Simulation summary

cubic Laves phase CaNi2 / DFT (r2SCAN) / share of the positive part of the expansion at 300 K that modes with a negative Grüneisen parameter cancel, by r2SCAN: 0.00 % / mean linear thermal expansion at 300 K in the full quasi-harmonic approximation by r2SCAN: 15.9 10⁻⁶/K
tetragonal Mg2CdZnS4 in I-42m, No. 121, temperature: 300 / Boltzmann equation in PET-MAD, on a structure that the potential relaxed and DFT didn't / mean lattice thermal conductivity at 300 K by the Boltzmann equation in a learned potential: 10.47 W/(m K) / lattice thermal conductivity in its best direction at 300 K by the Boltzmann equation in a learned potential: 11.56 W/(m K) / lattice thermal conductivity in its worst direction at 300 K by the Boltzmann equation in a learned potential: 8.29 W/(m K) / ratio of the best direction's lattice thermal conductivity to the worst's at 300 K by the Boltzmann equation in a learned potential: 1.39 / mean lattice thermal conductivity with one isotope of each element at 300 K by the Boltzmann equation in a learned potential: 10.83 W/(m K) / mean width of the phonons, as a share of their frequency, at 300 K by the Boltzmann equation in a learned potential: 1.10 %